Computed values

At the DD-r2SCAN + one-dimensional multiphonon theory with HSE06 coupling level, palladium replacing tin in rutile SnO2 (space group P4_2/mnm) (overall spin moment 1 μB when the defect charge is +1, 0 μB when it is 0) (remark: the carrier changes its orbital on the way; from an extrapolated curve; other routes probably dominate; depends on where the coupling is taken; such values missed their lab check badly, and real capture can be far faster) shows a σp(T = 300 K) for direct multiphonon capture of a hole at a defect of charge 0 of 2.7e-17 cm².

According to DD-r2SCAN + one-dimensional multiphonon theory with HSE06 coupling, Sn on In's site next to a vacancy of In in bixbyite In2O3 (space group Ia-3) (on the In site with 6 O neighbours at a mean 2.18 Å and the In site with 6 O neighbours at a mean 2.19 Å, net spin 2 μB at charge +2 and 1 μB at charge +1) (remark: the host also self-traps holes; from an extrapolated curve; the repulsion is overstated; such values missed their lab check badly, and real capture can be far faster) has a σp(T = 300 K) for direct multiphonon capture of a hole at a defect of charge +1 of 4e-20 cm².

At the DD-r2SCAN + one-dimensional multiphonon theory with HSE06 coupling level, a boron monovacancy in h-BN (space group P6_3/mmc) (spin state with total moment 1 μB for defect charge -2 and 0 μB for defect charge -3, metastable form of the defect at charge -3) (remark: an unsure charge correction; the repulsion is overstated; such values missed their lab check badly, and real capture can be far faster) shows a direct multiphonon electron capture cross-section at 300 K, charge state -2 of 2.1e-24 cm².

According to r2SCAN + one-dimensional multiphonon theory with HSE06 coupling, silver replacing hafnium in ordered Hf0.5Zr0.5O2 (space group Pc) (overall spin moment 1 μB when the defect charge is -2, 0 μB when it is -3) (remark: the host also self-traps holes; from an extrapolated curve; other routes probably dominate; depends on where the coupling is taken; such values missed their lab check badly, and real capture can be far faster) has a σp(T = 300 K) for direct multiphonon capture of a hole at a defect of charge -3 of 6.4e-19 cm².

At the r2SCAN + one-dimensional multiphonon theory with HSE06 coupling level, cobalt replacing yttrium in cubic Y2O3 (6-coordinate Y site, mean Y–O bond length 2.28 Å, spin-only moments 4 μB (charge 0) and 3 μB (charge -1)) (remark: the carrier changes its orbital on the way; a real capture probably passes through an excited state; such values missed their lab check badly, and real capture can be far faster) shows a direct multiphonon electron capture cross-section at 300 K, charge state 0 of 1.7e-24 cm².

At the DD-r2SCAN + one-dimensional multiphonon theory with HSE06 coupling level, Cu on Zn's site next to a vacancy of Zn in wurtzite ZnO (space group P63mc) (net spin 4 μB at charge +1 and 3 μB at charge 0) (remark: the spin is unsure; a lower electronic state was found; the carrier changes its orbital on the way; from an extrapolated curve; near or past the s-wave limit, so it only shows fast capture; such values missed their lab check badly, and real capture can be far faster) shows a σp(T = 300 K) for direct multiphonon capture of a hole at a defect of charge 0 of 3.2e-14 cm².

At the DD-r2SCAN + one-dimensional multiphonon theory with HSE06 coupling level, Ta on Zr's site in monoclinic ZrO2 (space group P21/c) (net spin 0 μB at charge +1 and 1 μB at charge 0) (remark: from an extrapolated curve; near or past the s-wave limit, so it only shows fast capture; such values missed their lab check badly, and real capture can be far faster) shows a direct multiphonon electron capture cross-section at 300 K, charge state +1 of 3.6e-13 cm².

According to DD-r2SCAN + one-dimensional multiphonon theory with HSE06 coupling, B on Ga's site next to Li on Ga's site in wurtzite GaN (space group P63mc) (net spin 1 μB at charge +1 and 0 μB at charge 0, in a metastable form at charge 0) (remark: the same atoms are lower as another defect; other routes probably dominate; such values missed their lab check badly, and real capture can be far faster) has a direct multiphonon electron capture cross-section at 300 K, charge state +1 of 6.4e-18 cm².